Cs2PtBr3F3 (Fmm2) was studied in GGA-PBEsol, where its frequency of the lowest Γ-point optical mode (negative values denote imaginary frequencies) equals -35.57 cm^-1, its ε$_∞$ (isotropic average) equals 3.118 and its direction-averaged n(0) equals 1.766.
MgNiO$_2$ (R$\bar{3}$m) was studied in GGA-PBEsol, where its lattice parameter a equals 2.979 Å, its unit-cell parameter c equals 14.19 Å, its density equals 5.255 g cm⁻³ and its mean nearest-neighbor separation equals 2.087 Å.
CoPd (P$\bar{6}$m2) (uniaxial strain ∥ [0001]: +1.5%) was studied in MACE-MPA-0 (machine-learned potential) (remark: without LO-TO splitting), where its maximum zone-center phonon frequency (no LO-TO splitting) equals 212 cm^-1.
AlB$_5$N$_4$P$_2$ (Amm2) (at p = 4.5 GPa) was studied in GFN1-xTB (tight binding), where its cell volume per atom equals 10.5 Å³ per atom.
Within GGA-PBEsol, BaSrZr2O6 (I-42m) is found to have a m$_e$* of 0.70 m_e.
Ag$_5$PS$_4$I$_2$ (Amm2) (under biaxial strain of +2% in the (001) plane, other dimensions fixed) was studied in r2SCAN+D3(BJ), where its energy difference ΔE with respect to the unstrained lattice equals 6.211 meV atom⁻¹ and its ⟨σ$_∥$⟩ (tension positive) equals 2.013 GPa.
RbAu$_3$Se$_2$ (P$\bar{3}$m1) ((0001)-plane biaxial strain: +1.2%) was studied in revPBE, where its m$_e$* equals 0.33 m_e.
A two-dimensional (2D) nanosheet of ordered Hf$_{0.5}$Zr$_{0.5}$Si$_{0.5}$Ge$_{0.5}$Te$_4$ (uniaxial ε = +2% along the shortest lattice translation) was studied in optB88-vdW, where its ionization energy equals 4.44 eV.